Computed values

| compound | case | method | remark | result |
|---|---|---|---|---|
| aqueous equilibrium [Ge(OH)5]⁻ + H3PO4 ⇌ [Ge(HPO4)(OH)3]⁻ + 2 H2O | ligand, in any protonation state: phosphate | ωB97M-V/C-PCM//B3LYP-D4 with no outer waters | not checked against measurements, and ωB97M-V/SMD's mean absolute error on binding constants is 8.1 log units | log10 equilibrium constant (25 °C) 11.1 |
| amorphous SiO2 with 4.1 OH per nm² | tricarbonyl(cycloheptatriene)molybdenum adsorbed on a full inhibitor layer of acetic acid (bound by AcOH + OH* → C2H3O2* + H2O; 3.4 per nm²), less one molecule per cell,, 1.45 nm² cell, gas at 10 Pa | transition-state theory on optB88-vdW//r2SCAN+rVV10 | not checked against measurements; one patch of a glass that a learned potential made; the slab has a lower form; with estimated vibrations | log10 of the equilibrium fractional coverage by the intact molecule at 250 °C, ignoring reactions -5.2 |
| the reaction H2O* + Cl* → HCl* + OH* on Mo(110) | - | harmonic transition-state theory on rev-vdW-DF2 | this method missed its lab check on barriers; the saddle is mainly another motion than the bond's breaking | log10 of the forward rate constant in s⁻¹ at 200 °C, per site at unit coverages -0.6; log10 of the forward rate constant in s⁻¹ at 300 °C, per site at unit coverages 1.6; log10 of the forward rate constant in s⁻¹ at 400 °C, per site at unit coverages 3.3; log10(k_rev/s⁻¹) at 300 °C, per site at unit coverages 9.6 |
| Al(Me-amd)(CH3)2 adsorbed on Al/Co-terminated CoAl(110) | Me-amd: N,N'-dimethylacetamidinate | rev-vdW-DF2 | a bond is so stretched that an adsorbate may be little more than its pieces | carbon–hydrogen bond length in the adsorbate 1.20 Å; largest Al-N bond length inside the adsorbate 2.06 Å; largest C-N bond length inside the adsorbate 1.47 Å; intramolecular C–C bond length of the adsorbed species 1.49 Å |